Simulation summary

PBEsol with a finer k-mesh on r²SCAN+rVV10 geometries run on short-circuited Ag(001)/BaTiO₃(001)/Ag(001) capacitor with a tetragonal P4mm film, 17 cation planes thick, ending in TiO2, fcc Ag strained to fit the film, abrupt single-domain model (remark: the same calculation in HSE06 missed its lab check; sensitive to the k-mesh; sensitive to spin; carriers spilled into the film in r2SCAN+rVV10, so barriers and fields reflect a pinned band edge, not the interface) finished: electron SBH at the interface on the tail side of the polarization vector = -0.14 eV, conduction-band offset from the electrode Fermi level (P toward the interface) = -0.26 eV, E_F − E_V at the interface that the polarisation points away from = 1.94 eV, E_F − E_V at the interface that the polarisation points towards = 2.05 eV
ωB97M-V/C-PCM//B3LYP-D4 run on acid hydrolysis of the Si–O bond in the SiO₂ cluster model Si(OH)₂F-OSiH₃ by aqueous H₃O⁺, 1 further explicit water, etchant at 1 mol/L, associative path (remark: this method missed its lab check; in ωB97M-V/SMD it lies below a neighboring minimum, so is no barrier from that side; with so few waters the separated reactants lie too high, so the etchant seems too reactive) finished: G_rel of the Si–O bond-forming, H-transfer transition state TS1 (25 °C, zero at separated reactants) = 68.2 kJ/mol
DD-PBE0 on HSE06 geometries run on indium gallium zinc oxide (InGaZnO₄) [P2/m], antisite Zn on the Ga sublattice adjacent to antisite Zn on the Ga sublattice, Ga and Zn ordered in rows, charge +1, spin 3/2, about Cs symmetry, nucleus: O with 3 Zn at 2.00 to 2.01 Å, with the most spin finished: ¹⁷O isotropic hyperfine coupling constant = -17.7 MHz, uniaxial hyperfine constant b of the oxygen-17 nucleus (A∥ = a + 2b) = -41.6 MHz, eQV_zz/h at the ¹⁷O nucleus = -13.6 MHz, net spin within the atom's Voronoi cell = 0.832 electrons
HSE06 (relaxed in HSE06) run on an interstitial O2 molecule in amorphous Ga-Zn oxide (Ga:Zn = 1:5) (remark: a learned potential made the glass; not checked against measurements, and a related check on crystals missed) finished: (0/-2) transition level SD over void-adjacent sites = 0.20 eV, (-1/-2) transition level SD over void-adjacent sites = 0.24 eV
optB88-vdW//rev-vdW-DF2 run on surface reaction HCOO_ads → HCO_ads + O_ads on single-crystal Rh(111) (remark: the same calculation in rev-vdW-DF2 missed its lab check) finished: forward barrier E_a,fwd, referenced to the adsorbed reactant = 1.21 eV
r²SCAN on r²SCAN+rVV10 geometries run on (1̄11)-oriented monoclinic HfO₂ after surface hydroxylation (2.3 × 10¹⁴ terminal and 2.3 × 10¹⁴ bridging OH groups/cm²), surface Hf atom (bonded to 6 O, and to O of the adsorbate; 1.7 Å below the adsorbate-free surface's top heavy atom) beside the adsorbed product of the step O-HfCl3* + H2O → O-HfCl2(OH)* + HCl (earlier: HfCl4 binds at O-H and loses Cl as HCl), surface concentration Γ = 0.76 nm⁻² (remark: the product may have lower forms) finished: Bader effective charge of hafnium in the ground state = 2.64 e, Q_Bader of Hf (final state, incl. core-hole charge) = 2.78 e
HSE06-D3(BJ)//r²SCAN+rVV10 with a CCSD(T) cluster correction run on (101)-oriented α-cristobalite SiO₂ with 4.9 single surface silanol groups per square nanometer, etch step (*O)Si(CH3)3 + HCl(g) → *OH + SiCl(CH3)3(g) (HCl breaking the last Si-O back bond), periodic slab with a lateral area of 1.63 nm² (remark: not checked against measurements) finished: E_ads = E(surface + reactant) − E(surface) − E(reactant) = -0.17 eV, net energy change from isolated reactants to isolated products = 0.41 eV, reaction energy from separated reactants to adsorbed products = -0.13 eV, desorption energy of the gas-phase product = 0.54 eV
TASK run on body-centered tetragonal In (remark: not checked against measurements) finished: (ρ₀λ)_a, constant mean free path = 7.52 ×10⁻¹⁶ Ω m², ρ₀λ product along c (constant mean free path approximation) = 7.22 ×10⁻¹⁶ Ω m², direction-averaged ρ₀λ product (constant mean free path approximation) = 7.42 ×10⁻¹⁶ Ω m²
HSE06 on r²SCAN geometries run on amorphous In-Zn mixed oxide with a molar In-to-Zn ratio of 1:3, O atom (bonded to 1 In and 3 Zn; 2.84 Å from the defect) at interstitial H (charge -1; as H on metal; nearest metals Zn at 1.6 Å, Zn at 1.8 Å, In at 2.2 Å, Zn at 2.6 Å and Zn at 3.4 Å) (remark: such values missed their lab check; a learned potential made the glass; usually not the lowest form at this charge; includes a lasting rearrangement of the glass) finished: ¹⁷O quadrupole coupling constant (C_Q) = -3.93 MHz
DFT-r2SCAN run on Si dangling bond (backed by three O) with added H near the interface of SiO2 on Si(001) (model 3), distance from interface 2 into the amorphous SiO₂: 3.6 Å (remark: one site in one model; a lower structure may be missing; the same calculation in HSE06 missed its lab check) finished: binding energy (positive if bound) relative to interstitial H 5.4 Å into the amorphous SiO2 (Fermi level at the VBM of Si) = 2.68 eV, binding energy (positive if bound) relative to interstitial H 5.4 Å into the amorphous SiO2 (Fermi level at mid-gap of Si) = 3.06 eV, binding energy (positive if bound) relative to interstitial H 5.4 Å into the amorphous SiO2 (Fermi level at the CBM of Si) = 3.44 eV
RPBE-D3//r²SCAN+rVV10 run on Ru(EtCp)2 adsorbed on bare AlN(10-10), adsorbed as the whole molecule, 0.59 per square nanometre (remark: not checked against measurements; partly dissociated, with a bond stretched by over 18%) finished: adsorption energy, defined as E(adsorbate/surface) − E(surface) − E(free adsorbate) = -1.54 eV
HSE06 + Boltzmann transport with a constant relaxation time run on hafnium nickel silicide (HfNi₂Si₂) [I4/mmm], DFT-r2SCAN optimised crystal structure (remark: the same calculation in r2SCAN missed its lab check on Hall coefficients for a constant mean free path) finished: low-field ordinary Hall constant at 295 K for a field applied along the a direction (positive if hole-like) = 1.31 ×10⁻¹⁰ m³/C, ordinary weak-field Hall coefficient at 295 K with the field along the c axis (negative for electron-like carriers) = 0.326 ×10⁻¹⁰ m³/C, ordinary Hall effect (OHE) coefficient averaged over orientations at 295 K (weak field, negative for electrons) = 0.980 ×10⁻¹⁰ m³/C
r²SCAN+rVV10 on rescaled rev-vdW-DF2 geometries run on I in place of one Co atom in the top plane of the ferromagnetic Co(0001) surface, iodine relaxes away from the ideal site (remark: the same calculation in rev-vdW-DF2 missed its lab check on pure metals) finished: substitution energy with I referenced to HI(g) − ½ H₂(g) and Co to ferromagnetic bulk Co = -1.35 eV, energy change on moving the impurity to this site from an equivalent site 4.0 Å below the surface = -4.63 eV
B2GP-PLYP-D3(BJ)//ωB97X-D3(BJ) run on the gas-phase dissociative electron attachment e⁻ + MoCl4I → MoCl3I⁻ + Cl (remark: not checked against measurements) finished: thermodynamic threshold energy at 0 K = -0.57 eV
r²SCAN+rVV10 run on β-Si3N4(0001) with 6.0 NH2 and 6.0 NH per nm², reaction N-SiH2(NEt2)* + N → N-SiH(NEt2)* + NH (hydrogen abstraction by a radical; following N-H* + SiH2(NEt2)2 → N-SiH2(NEt2)* + HNEt2; the grafted Si is bonded to one NH of the surface), 1.50 nm² cell (remark: not checked against measurements) finished: net energy change from isolated reactants to isolated products = 0.31 eV, reaction energy from isolated reactants to adsorbed products (before desorption) = -0.06 eV, gaseous product desorption energy = 0.36 eV
ωB97M-V//r²SCAN+rVV10 run on H2 adsorbed on Ge(100)-(2×1), with one Cl on each dimer atom, coverage 0.78 per nm², intact (remark: not checked against measurements) finished: adsorption energy, defined as E(adsorbate/surface) − E(surface) − E(free adsorbate) = -0.05 eV
r²SCAN + T-matrix and Boltzmann transport run on alpha-Ga₂O₃ [R3̄c], As-on-Ga substitution, electrically neutral, 1x10^20 defects/cc (remark: this method missed its lab check; may not be converged in the phonon mesh) finished: κ_L (⊥ c, 300 K) = 13.6 W m⁻¹ K⁻¹, lattice thermal conductivity along the c axis at room temperature = 14.9 W m⁻¹ K⁻¹
rev-vdW-DF2 run on the reaction cyclo[CH(SiCl)CHCHCHCH]* → (Cp)* + SiCl* on Si-terminated NiSi2(111) (remark: not checked against measurements) finished: reaction energy for separately adsorbed reactants and products = 0.34 eV
RPBE//rev-vdW-DF2 run on reaction Ti(C6H6)2* → Ti(cyclo[CCHCHCHCHCH])(C6H6)* + H* on Si-terminated C54-TiSi2(111) (remark: this method puts whole depositions too far uphill) finished: reaction energy for separately adsorbed reactants and products = -0.19 eV
HSE06 ΔSCF on r²SCAN+rVV10 geometries run on bare InP(110), C atom (in CH3; bonded to 3 H, and to In of the surface) of reacted GaMe3 (split into C2H6Ga (on P) and CH3 (on In)), coverage 0.68 per nm² (remark: not checked against measurements; other products may be lower) finished: C 1s core-level shift relative to C bonded to 3 H and Ga in gas-phase GaMe3 = -1.71 eV
r²SCAN+rVV10 on rescaled rev-vdW-DF2 geometries run on Pt replacing one Si atom in the outermost atomic layer of the Si-terminated (112) surface of tetragonal MoSi₂ (remark: the same calculation in rev-vdW-DF2 missed its lab check on pure metals) finished: ΔE_sub (Pt from Pt(s), Si to Si(s)) = 0.52 eV, energy change on moving the impurity to this site from an equivalent site 4.4 Å below the surface = -1.84 eV
r²SCAN+rVV10 run on EtSH adsorbed on θ-TaN(0001), with a full layer of NH in the places of the next N, adsorbed as the whole molecule, 1.12 per square nanometre (remark: an idealized termination) finished: shortest nonbonded distance from H of the adsorbed species to Ta of the substrate surface = 3.21 Å
RPBE//rev-vdW-DF2 run on adsorbed NO on Ni(111) (remark: the same calculation in rev-vdW-DF2 missed its lab check on binding energies) finished: ΔG_ads (harmonic approximation, 200 °C, 10 Pa) = -0.72 eV, ΔG_ads (harmonic approximation, 300 °C, 10 Pa) = -0.47 eV, ΔG_ads (harmonic approximation, 400 °C, 10 Pa) = -0.22 eV
PBE0-D3(BJ)/SMD//B3LYP-D4 with no outer waters run on the aqueous equilibrium [CrF3(H2O)3] + F⁻ ⇌ [CrF4(H2O)2]⁻ + H2O (remark: the same calculation in ωB97M-V/SMD missed its lab check; the method's mean absolute error on like measurements is 8.8 log units; a structure keeps a stray imaginary mode) finished: log10 K_assoc at T = 25 °C = 15.2